Relaxed structures from a DFT study of Si substituting for Ni at the metastable form of the coincidence interface of NiAl(110) with N-terminated wurtzite AlN(000-1)

They can include metastable forms and reference structures, such as a clean host or a free molecule. Learned potentials proposed many of the starting structures, and made any amorphous part.

A slab (Al98N44Ni53Si, net moment 6.8 μB), relaxed in r2SCAN with the first 38 atoms held:
196
Lattice="0 8.0993 0 -11.4542 0 0 0 0 35.63" pbc="T T F"
N -9.821 0.411 13.834
N -4.625 1.876 13.835
N -7.736 2.589 13.781
N -10.871 3.323 13.76
N -2.55 4.084 13.802
N -5.661 4.83 13.828
N -8.753 5.549 13.825
N -0.423 6.28 13.809
N -3.589 7.029 13.772
N -6.723 7.764 13.758
N -1.492 1.144 13.863
Al -2.197 5.852 14.303
Al -3.248 0.661 14.429
Al -6.376 1.395 14.372
Al -9.485 2.189 14.405
Al -10.5 5.042 14.375
Al -5.342 6.616 14.374
Al -1.157 2.929 14.454
Al -4.289 3.638 14.496
Al -7.391 4.315 14.469
Al -8.442 7.317 14.474
Al -0.1 8.026 14.504
Ni -9.312 3.598 16.742
Ni -6.408 7.71 16.663
Ni -3.569 7.716 16.778
Al -7.868 1.613 16.922
Al -4.984 1.639 16.898
Al -2.144 1.629 16.937
Ni -6.478 3.649 16.888
Ni -0.73 3.635 16.87
Ni -3.63 3.664 16.94
Ni -9.245 7.667 16.92
Al -10.753 1.602 16.951
Al -10.72 5.675 17.004
Al -7.865 5.667 16.959
Al -5.024 5.658 16.972
Al -2.141 5.668 17.018
Ni -0.677 7.699 16.954
N -6.366 1.45 6.546
N -4.283 3.671 6.54
N -10.532 5.139 6.515
N -0.119 8.079 6.5
N -3.243 0.728 6.624
N -9.49 2.199 6.629
N -1.164 2.924 6.631
N -7.407 4.399 6.618
N -2.197 5.879 6.639
N -5.324 6.611 6.552
N -8.446 7.353 6.626
Al -9.89 0.412 6.948
Al -1.443 1.11 6.947
Al -4.662 1.942 6.921
Al -5.611 4.864 6.918
Al -0.391 6.337 6.904
Al -6.646 7.802 6.928
Al -7.696 2.594 6.962
Al -10.859 3.44 6.965
Al -2.588 4.093 6.973
Al -8.842 5.564 6.952
Al -3.629 7.045 6.976
N -9.813 0.405 8.892
N -1.506 1.153 8.892
N -4.601 1.864 8.894
N -7.754 2.628 8.901
N -10.869 3.333 8.909
N -2.522 4.093 8.911
N -5.671 4.81 8.892
N -8.77 5.562 8.895
N -0.459 6.295 8.902
N -3.558 7.034 8.92
N -6.716 7.764 8.903
Al -3.238 0.702 9.441
Al -6.358 1.428 9.38
Al -9.488 2.158 9.433
Al -1.162 2.898 9.439
Al -4.287 3.633 9.395
Al -7.402 4.382 9.434
Al -10.53 5.114 9.389
Al -2.183 5.85 9.442
Al -5.333 6.575 9.38
Al -8.447 7.32 9.431
Al -0.121 8.058 9.394
N -6.363 1.452 11.326
N -9.49 2.177 11.346
N -4.291 3.659 11.337
N -10.521 5.129 11.338
N -5.331 6.599 11.326
N -8.465 7.338 11.348
N -0.123 8.087 11.344
N -3.239 0.724 11.365
N -1.17 2.917 11.353
N -7.407 4.394 11.354
N -2.197 5.866 11.37
Al -6.712 7.788 11.837
Al -9.833 0.425 11.903
Al -1.493 1.164 11.92
Al -4.625 1.907 11.886
Al -7.742 2.629 11.862
Al -10.872 3.365 11.855
Al -2.551 4.099 11.882
Al -5.661 4.844 11.888
Al -8.776 5.579 11.894
Al -0.437 6.321 11.871
Al -3.59 7.057 11.851
Ni -9.285 1.591 18.948
Ni -6.433 1.634 18.947
Al -10.716 3.633 18.892
Al -7.886 3.632 18.89
Al -5.026 3.646 18.929
Al -2.144 3.646 18.925
Al -10.715 7.69 18.941
Al -7.834 7.693 18.893
Al -5.023 7.704 18.854
Al -2.169 7.7 18.911
Ni -3.598 1.637 18.976
Ni -0.718 1.614 18.976
Ni -9.267 5.665 18.992
Ni -6.448 5.655 19
Ni -3.608 5.676 18.974
Ni -0.698 5.67 18.976
Ni -9.292 3.641 20.929
Ni -0.704 3.642 20.936
Ni -6.435 7.697 20.935
Ni -3.596 7.696 20.933
Al -10.724 1.617 20.963
Al -7.866 1.617 20.963
Al -5.016 1.618 20.969
Al -2.151 1.618 20.968
Ni -6.447 3.644 20.964
Ni -3.586 3.646 20.967
Al -10.725 5.666 20.981
Al -7.867 5.668 20.997
Al -5.012 5.672 20.987
Al -2.149 5.671 20.975
Ni -9.281 7.696 20.971
Ni -0.714 7.692 20.96
Ni -9.296 1.606 22.984
Ni -6.438 1.618 22.98
Ni -3.586 1.617 22.981
Ni -0.711 1.61 22.97
Al -10.725 3.641 22.977
Al -7.881 3.636 22.984
Al -5.015 3.639 22.993
Al -2.133 3.643 22.978
Ni -9.298 5.674 23.014
Ni -6.436 5.65 23.009
Ni -3.582 5.659 23.003
Ni -0.709 5.671 22.995
Al -10.726 7.688 22.988
Al -7.855 7.688 23.004
Al -5.018 7.688 22.996
Al -2.156 7.688 22.985
Al -10.73 1.611 24.986
Al -7.864 1.605 25.001
Al -5.024 1.616 25.016
Al -2.151 1.617 24.966
Ni -9.295 3.625 25.034
Ni -6.467 3.634 25.024
Ni -3.577 3.649 24.999
Ni -0.686 3.644 25.021
Al -10.726 5.661 25.016
Al -7.86 5.66 25.015
Al -5.027 5.672 25.034
Al -2.135 5.672 25.004
Ni -3.602 7.691 25.037
Ni -0.691 7.69 25.015
Ni -9.29 7.675 25.054
Ni -6.447 7.687 25.078
Ni -0.729 1.626 26.937
Ni -9.331 1.591 26.954
Ni -6.461 1.644 27.025
Ni -3.556 1.613 26.977
Al -4.998 3.663 26.991
Al -2.152 3.66 26.997
Ni -9.254 5.683 27
Ni -3.574 5.705 27.004
Ni -0.676 5.676 27.025
Al -2.126 7.698 26.991
Al -10.684 3.649 27.103
Al -7.901 3.553 27.115
Ni -6.509 5.703 27.08
Al -10.69 7.692 27.109
Al -5.067 7.717 27.137
Al -7.878 7.738 27.161
Ni -3.554 3.687 28.926
Ni -0.799 3.671 28.913
Ni -6.276 3.796 28.924
Si -7.995 5.343 28.933
Ni -3.49 7.727 28.918
Ni -0.776 7.696 28.926
Al -10.84 1.631 28.958
Al -4.959 1.678 29.028
Al -2.149 1.648 29.149
Al -10.691 5.661 29.065
Al -4.936 5.743 29.093
Al -2.133 5.691 29.168

A slab (Al98N44Ni53Si, net moment 6.8 μB), relaxed in r2SCAN with the first 38 atoms held:
196
Lattice="0 8.0993 0 -11.4542 0 0 0 0 35.63" pbc="T T F"
N -9.821 0.411 13.834
N -4.625 1.876 13.835
N -7.736 2.589 13.781
N -10.871 3.323 13.76
N -2.55 4.084 13.802
N -5.661 4.83 13.828
N -8.753 5.549 13.825
N -0.423 6.28 13.809
N -3.589 7.029 13.772
N -6.723 7.764 13.758
N -1.492 1.144 13.863
Al -2.197 5.852 14.303
Al -3.248 0.661 14.429
Al -6.376 1.395 14.372
Al -9.485 2.189 14.405
Al -10.5 5.042 14.375
Al -5.342 6.616 14.374
Al -1.157 2.929 14.454
Al -4.289 3.638 14.496
Al -7.391 4.315 14.469
Al -8.442 7.317 14.474
Al -0.1 8.026 14.504
Ni -9.312 3.598 16.742
Ni -6.408 7.71 16.663
Ni -3.569 7.716 16.778
Al -7.868 1.613 16.922
Al -4.984 1.639 16.898
Al -2.144 1.629 16.937
Ni -6.478 3.649 16.888
Ni -0.73 3.635 16.87
Ni -3.63 3.664 16.94
Ni -9.245 7.667 16.92
Al -10.753 1.602 16.951
Al -10.72 5.675 17.004
Al -7.865 5.667 16.959
Al -5.024 5.658 16.972
Al -2.141 5.668 17.018
Ni -0.677 7.699 16.954
N -6.366 1.45 6.546
N -4.283 3.67 6.54
N -10.532 5.139 6.514
N -0.119 8.079 6.5
N -3.243 0.728 6.625
N -9.49 2.199 6.629
N -1.164 2.924 6.631
N -7.407 4.399 6.618
N -2.197 5.878 6.64
N -5.323 6.611 6.552
N -8.446 7.353 6.626
Al -9.891 0.412 6.948
Al -1.443 1.11 6.947
Al -4.662 1.941 6.921
Al -5.61 4.864 6.919
Al -0.391 6.337 6.904
Al -6.646 7.802 6.928
Al -7.696 2.594 6.961
Al -10.859 3.439 6.965
Al -2.588 4.093 6.974
Al -8.842 5.564 6.952
Al -3.629 7.044 6.977
N -9.813 0.405 8.892
N -1.506 1.153 8.892
N -4.601 1.864 8.894
N -7.755 2.628 8.901
N -10.869 3.333 8.909
N -2.522 4.093 8.912
N -5.671 4.809 8.892
N -8.77 5.562 8.895
N -0.459 6.295 8.902
N -3.558 7.034 8.921
N -6.716 7.764 8.903
Al -3.238 0.702 9.441
Al -6.358 1.427 9.38
Al -9.488 2.158 9.433
Al -1.162 2.898 9.439
Al -4.287 3.632 9.395
Al -7.402 4.382 9.434
Al -10.53 5.114 9.389
Al -2.183 5.85 9.442
Al -5.333 6.575 9.381
Al -8.447 7.32 9.431
Al -0.121 8.058 9.394
N -6.363 1.452 11.325
N -9.49 2.177 11.346
N -4.291 3.659 11.337
N -10.521 5.129 11.337
N -5.331 6.599 11.326
N -8.465 7.338 11.348
N -0.123 8.086 11.344
N -3.239 0.723 11.366
N -1.17 2.917 11.353
N -7.407 4.394 11.354
N -2.197 5.866 11.37
Al -6.712 7.788 11.837
Al -9.833 0.425 11.903
Al -1.493 1.164 11.92
Al -4.625 1.906 11.886
Al -7.742 2.629 11.862
Al -10.872 3.365 11.854
Al -2.551 4.098 11.882
Al -5.661 4.844 11.889
Al -8.776 5.579 11.894
Al -0.437 6.321 11.871
Al -3.59 7.057 11.851
Ni -6.434 1.632 18.946
Al -10.716 3.635 18.887
Al -7.883 3.633 18.887
Al -5.027 3.646 18.928
Al -2.145 3.647 18.922
Al -10.713 7.691 18.942
Al -7.835 7.693 18.896
Al -5.025 7.705 18.856
Al -2.167 7.702 18.912
Ni -9.285 1.594 18.95
Ni -3.597 1.637 18.977
Ni -0.717 1.615 18.977
Ni -9.265 5.666 18.993
Ni -6.449 5.656 18.996
Ni -3.611 5.679 18.973
Ni -0.696 5.672 18.978
Ni -9.293 3.644 20.913
Ni -0.703 3.647 20.926
Ni -6.44 7.707 20.942
Ni -3.597 7.697 20.928
Al -10.726 1.619 20.966
Al -7.868 1.618 20.965
Al -5.016 1.621 20.971
Al -2.147 1.62 20.971
Ni -6.448 3.64 20.96
Ni -3.585 3.651 20.959
Al -10.718 5.67 20.983
Al -7.862 5.674 21
Al -5.023 5.677 20.991
Al -2.151 5.676 20.974
Ni -9.284 7.699 20.979
Ni -0.708 7.694 20.965
Ni -9.307 1.619 22.983
Ni -6.446 1.625 23.003
Ni -3.577 1.62 22.979
Ni -0.702 1.613 22.985
Al -10.727 3.646 22.968
Al -7.883 3.643 22.964
Al -5.008 3.646 22.975
Al -2.141 3.649 22.969
Ni -9.286 5.672 23.021
Ni -6.448 5.661 23.041
Ni -3.591 5.672 22.999
Ni -0.703 5.678 22.984
Al -10.714 7.693 23.008
Al -7.87 7.693 23.013
Al -5.023 7.694 22.986
Al -2.15 7.694 22.983
Al -10.71 1.616 25.015
Al -7.887 1.609 25.007
Al -5.014 1.618 25.005
Al -2.15 1.622 24.974
Ni -9.274 3.647 24.999
Ni -6.452 3.61 24.966
Ni -0.709 3.642 24.985
Ni -3.597 3.667 25.006
Al -10.729 5.671 25.003
Al -2.137 5.678 24.98
Ni -3.614 7.686 25.015
Ni -0.68 7.703 25.026
Al -7.836 5.667 25.087
Al -5.045 5.679 25.057
Ni -9.265 7.67 25.12
Ni -6.463 7.718 25.058
Ni -9.273 1.626 27.025
Ni -6.467 1.606 27.013
Ni -3.576 1.618 26.965
Ni -0.729 1.613 26.974
Al -10.754 3.642 26.988
Al -7.857 3.606 27.035
Al -2.144 3.649 26.997
Al -5.031 3.675 26.983
Ni -9.343 5.676 27.025
Ni -3.529 5.695 26.996
Ni -0.712 5.703 27
Al -2.142 7.715 26.976
Al -10.696 7.725 27.134
Al -5.051 7.697 27.067
Al -7.853 7.662 27.221
Si -7.792 5.479 28.785
Ni -6.333 3.699 28.913
Ni -3.567 3.677 28.9
Ni -0.755 3.665 28.922
Ni -9.426 3.778 28.908
Ni -3.536 7.689 28.883
Ni -0.803 7.722 28.928
Al -4.961 1.64 29.016
Al -10.777 1.67 29.03
Al -5.023 5.689 29.021
Al -2.17 1.641 29.12
Al -10.81 5.707 29.106
Al -2.155 5.683 29.156
